DFT results

amorphous InGaZnO4 of low density (4.75 g/cm³), O atom (bonded to 2 In, 1 Ga and 1 Zn; 3.30 Å from the defect) at an O vacancy (charge +2; the missing O was bonded to 1 In and 2 Ga; nearest metals In at 2.0 Å, Ga at 2.7 Å, Ga at 3.0 Å, Ga at 3.2 Å and Ga at 3.7 Å) by HSE06 on r²SCAN geometries (remark: such values missed their lab check; a learned potential made the glass; includes a lasting rearrangement of the glass) => C_Q (e²qQ/h) of ¹⁷O 2.75 MHz